DFT results

monoclinic NaKH₂Te₂ [Pm], +2.4% uniaxial strain along [010] by HSE06@PBE -> calculated Eg (direct) 2.872 eV
SnPt2Se6, sheet, +0.5% biaxial strain in its plane by PBEsol -> EA 4.4 eV